Simulation summary

clean Co(0001) surface, surface Co atom (bonded to 9 Co, and to Si and I of the adsorbate; 0.1 Å above the adsorbate-free surface's top heavy atom; one of 2 alike) beside reacted SiI4 (split into Si (on Co) and 4 × I (on Co)), coverage 1.19 per nm²
functional: RPBE ΔSCF on r²SCAN+rVV10 geometries
remark: its lab check passed, but had no case like this; other products may be lower; about the mean of a spin-split line
core-level Co 2p3/2 binding-energy shift (relative to the substrate's own line): -0.16 eV